Computed values

* gallium(II) sulfide, freestanding sheet, uniaxial strain of +1% in the sheet plane, transverse to the shortest primitive vector: DFT (PBE) strain energy 0.604 meV per atom, σ2D (uniaxial, tensile positive) 0.772 N/m
* In2AlGaO6 in Cm, -4.5% (100) biaxial strain, out-of-plane dimension fixed: DFT (PBEsol) strain energy 62.38 meV per atom, mean in-plane stress σ∥ (positive = tensile) -19.08 GPa
* rocksalt lithium chloride in Fm-3m, -1% (001) biaxial strain: DFT (r2SCAN) strain energy 0.768 meV per atom, mean in-plane stress σ∥ (positive = tensile) -0.713 GPa
* PbCdTe2 in C2/m, -1.5% (001) biaxial strain, out-of-plane dimension fixed: MACE-MPA-0 (machine-learned potential) strain energy 4.450 meV per atom, mean in-plane stress σ∥ (positive = tensile) -1.550 GPa
* FeCo3PdNi3 in P-4m2, +2.4% uniaxial deformation along [001]: SevenNet-0 (machine-learned potential) strain energy 1.877 meV per atom, σ_uniaxial (tensile > 0) 2.291 GPa
* In5Ga3P3Sb5 in Pm, +2.4% (100) biaxial strain: PET-OMAD-S (machine-learned potential) strain energy 7.940 meV per atom, mean in-plane stress σ∥ (positive = tensile) 1.816 GPa
* α-silicon nitride in P31c, -0.5% (0001) biaxial strain: PET-MAD-S 1.6 (machine-learned potential) strain energy 0.777 meV per atom, mean in-plane stress σ∥ (positive = tensile) -2.408 GPa
* potassium arsenite in Pbcm, +2% (100) biaxial strain: DFT (PBEsol) strain energy 3.510 meV per atom, mean in-plane stress σ∥ (positive = tensile) 1.705 GPa
* Cu3AsS4 in Pmn2_1, +0.5% (001) biaxial strain: DFT (PBE) strain energy 0.234 meV per atom, mean in-plane stress σ∥ (positive = tensile) 0.610 GPa
* YBa2Cu3O7 in Pmmm, +1% (001) biaxial strain, out-of-plane dimension fixed: PET-MAD-S 1.6 (machine-learned potential) strain energy 2.984 meV per atom, mean in-plane stress σ∥ (positive = tensile) 3.526 GPa
* InAl3O6 in Cm, -0.8% (001) biaxial strain: SevenNet-l3i5 (machine-learned potential) strain energy 0.556 meV per atom, mean in-plane stress σ∥ (positive = tensile) -1.078 GPa
* HfZr2TiO8 in I-4, +3% uniaxial deformation along [001]: PET-OMat-S (machine-learned potential) strain energy 6.955 meV per atom, σ_uniaxial (tensile > 0) 6.223 GPa
* MoSeTe in P-6m2, +2% (0001) biaxial strain, out-of-plane dimension fixed: rev-vdW-DF2 (remark: doubtful) strain energy 9.745 meV per atom
* CaPb2Zr3O9 in P4mm, -1.5% (001) biaxial strain: PET-MAD-S 1.6 (machine-learned potential) strain energy 4.364 meV per atom, mean in-plane stress σ∥ (positive = tensile) -3.092 GPa
* PtSSe, freestanding sheet, biaxial in-plane strain ε = +0.8%: DFT (PBEsol) strain energy 1.207 meV per atom, mean in-plane 2D stress (positive = tensile) 0.782 N/m
* Pt3SSe5 in R3, +3% biaxial strain in the (0001) plane, other dimensions held: PBE+D3(BJ) strain energy 25.91 meV per atom, mean in-plane stress σ∥ (positive = tensile) 6.734 GPa
* Hf4ZrN5 in I4/mmm, -2% (001) biaxial strain: DFT (r2SCAN) (remark: doubtful) strain energy 20.99 meV per atom
* V2Nb3Ta2C7 in R3m, -3% uniaxial strain along [0001], other dimensions held: PET-OMat-S (machine-learned potential) strain energy 15.44 meV per atom, σ_uniaxial (tensile > 0) -15.65 GPa
* Ti3Nb2N5 in Immm, +2% (001) biaxial strain: DFT (PBEsol) (remark: doubtful) strain energy 13.22 meV per atom
* TiTa2Nb2Ru5 in P4/mmm, +1.5% (001) biaxial strain: PET-MAD-S 1.6 (machine-learned potential) strain energy 3.218 meV per atom, mean in-plane stress σ∥ (positive = tensile) 2.259 GPa
* wurtzite GaP in P63mc, +1% biaxial strain in the (10-10) plane: DFT (PBEsol) strain energy 2.075 meV per atom, mean in-plane stress σ∥ (positive = tensile) 1.807 GPa
* WFe in Cmmm, -1.2% (001) biaxial strain: EAM (force field) strain energy 6.608 meV per atom, mean in-plane stress σ∥ (positive = tensile) -6.478 GPa
* AlIn2GaAs4 in P-42m, +0.8% uniaxial deformation along [001]: SevenNet-l3i5 (machine-learned potential) strain energy 0.282 meV per atom, σ_uniaxial (tensile > 0) 0.430 GPa
* copper cobalt tin selenide in Fmm2, -1.5% uniaxial deformation along [001]: MACE-MPA-0 (machine-learned potential) strain energy 0.456 meV per atom, σ_uniaxial (tensile > 0) -0.405 GPa
* LiMnF3 in R-3, -1.5% (11-20) biaxial strain: PET-OMat-S (machine-learned potential) strain energy 1.409 meV per atom, mean in-plane stress σ∥ (positive = tensile) -1.324 GPa
* BaSrHf2O6 in P4/mmm, -1% uniaxial strain along [001]: SCAN strain energy 1.609 meV per atom, σ_uniaxial (tensile > 0) -3.514 GPa
* zinc hexafluorostannate in Pm, +2% (100) biaxial strain: PBE+D3(BJ) strain energy 2.777 meV per atom, mean in-plane stress σ∥ (positive = tensile) 1.589 GPa
* GaAl2P3 in P3m1, -1.5% (11-20) biaxial strain: GFN1-xTB (tight binding) strain energy 4.187 meV per atom, mean in-plane stress σ∥ (positive = tensile) -2.152 GPa
* lithium oxide in Fm-3m, +1.6% (111) biaxial strain: DFT (PBE) strain energy 2.198 meV per atom, mean in-plane stress σ∥ (positive = tensile) 2.577 GPa
* Fe3Ni2 in C2/m, +2.4% (100) biaxial strain, out-of-plane dimension fixed: DFT (PBEsol) (remark: doubtful) strain energy 15.56 meV per atom
* Ga3AlO6 in Cm, +1.5% uniaxial strain along [001]: CHGNet 0.3.0 (machine-learned potential) strain energy 1.254 meV per atom, σ_uniaxial (tensile > 0) 2.464 GPa
* Mo2Ru3Ag3 in Amm2, sheared by +3.6% between the [001] and [010] axes: MACE-MPA-0 (machine-learned potential) strain energy 2.297 meV per atom, τ 1.384 GPa